DFT results

monoclinic HfO2 [P21/c], In on Hf's site next to interstitial H, charge 0
functional: r²SCAN
remark: such values missed their lab check, which had only other elements
ΔEB(Hf 4f) w.r.t. perfect bulk (initial-state approx., 1 atom, 2.9 Å from defect center): 0.10 eV
ΔEB(Hf 4f) w.r.t. perfect bulk (initial-state approx., 1 atom, 3.1 Å from defect center): 0.19 eV
ΔEB(Hf 4f) w.r.t. perfect bulk (initial-state approx., 1 atom, 4.1 Å from defect center): 0.03 eV

hydroxylated α-cristobalite SiO2(101) with 4.9 single silanols per nm², reaction O-BCl2* + H2O → O-BCl(OH)* + HCl (co-reactant's ligand exchange; following O-H* + BCl3 → O-BCl2* + HCl; the grafted B is bonded to one O of the surface), periodic surface cell, 1.63 nm²
functional: r2SCAN+rVV10
remark: not checked against measurements
E_ads before reaction (negative = bound): -0.96 eV
overall reaction energy, from separated reactants to separated products: -0.50 eV
reaction energy from separated reactants to separated products, best site found: -0.66 eV
ΔE_rxn from the separated reactants to the adsorbed products, prior to desorption: -0.93 eV
ΔE_des of the gaseous product: 0.42 eV

amorphous InGaZnO4 cooled from the melt at 270 K/ps, Ga atom (bonded to 5 O; 3.33 Å from the defect) at an O vacancy holding one H (charge -1; as H on metal; the missing O was bonded to 2 In and 2 Ga; nearest metals Ga at 2.1 Å, In at 2.4 Å, Ga at 2.4 Å, In at 2.8 Å and In at 3.2 Å)
functional: HSE06 on r2SCAN geometries
remark: such values missed their lab check; a learned potential made the glass; it may ionize in a larger cell; metals trap two of the electrons, and in HSE06 such forms are almost never as stable as charge +1; includes a lasting rearrangement of the glass
gallium-71 quadrupolar coupling C_Q: 16.1 MHz

lone W adatom on 1.5% biaxially compressed Mo(110)
functional: r2SCAN+rVV10
remark: this method missed its lab check on metal adatoms
Ead, free-atom reference (negative for exothermic adsorption): -6.422 eV

reaction Ru(CH3)Cp(CO)* → Ru(CH3)(Cp)* + CO* on Ru(0001)
functional: rev-vdW-DF2
Ru–C distance in the transition state, breaking bond: 2.64 Å
absolute value of the transition-state imaginary frequency, frozen slab: 63 cm⁻¹
net atomic Bader charges summed over the adsorbate in the transition state: -0.24 e
ZPE correction to Ea,fwd: -0.02 eV